GGA-PBEsol gives Ti2PdZn (P4/mmm, No. 123) (biaxially strained by +2% in the (001) plane) (remark: doubtful) an E_strained − E_unstrained of 2.829 meV atom⁻¹.
GGA-PBE gives hafnium titanate (I-4m2, No. 119) (under uniaxial strain of +1% in the [001] direction) an E_strained − E_unstrained of 0.538 meV atom⁻¹ and a uniaxial stress (tension positive) of 1.278 GPa.
PET-MAD-S 1.6+D3(BJ) (machine-learned potential) gives ZrSn3S4Se4 (P3m1, No. 156) (biaxially strained by +2.4% in the (0001) plane) an E_strained − E_unstrained of 12.19 meV atom⁻¹ and an average of the two in-plane principal stresses (tension taken as positive) of 3.241 GPa.
PET-OMat-S (machine-learned potential) gives hafnium zirconate (P-4m2, No. 115) (biaxially strained by -0.75% in the (001) plane) an E_strained − E_unstrained of 2.235 meV atom⁻¹ and an average of the two in-plane principal stresses (tension taken as positive) of -4.220 GPa.